DFT results

With r2SCAN+rVV10, we obtain for Ti3Ru3P2S (space group P-6) a rigidity modulus of 105 GPa and an elastic modulus (E) of 274 GPa.

With DFT-r2SCAN, we obtain for LiLaSn3Te5 (space group R3m) a rigidity modulus of 15 GPa and an elastic modulus (E) of 38 GPa.

Calculations on ZnPt3O7 (space group R-3) with DFT-HSE06 yield a calculated E_gap of 3.14 eV.

Calculations on CdNiPtO4 (space group P4122) (temperature: 300, grain: 50, mass of: Pt, mass: 58.7) with Boltzmann equation in r2SCAN+U, with Pt's mass set to 58.7 yield an average frequency-normalised phonon broadening at 300 K from Boltzmann transport in r2SCAN+U with a modified mass for one element of 1.07 %, a fraction of κL due to wave-like tunneling at 300 K from the r2SCAN+U Boltzmann transport equation with one element's atomic mass altered of 2.48 %, a proportion of heat-carrying phonon scattering caused by 4-phonon interactions at 300 K (Peierls-Boltzmann equation, r2SCAN with a Hubbard U correction, one element assigned a different mass) of 3.9 % and a Λ50 at 300 K (phonon BTE, r2SCAN+U, mass of one element changed) of 145.2 nm.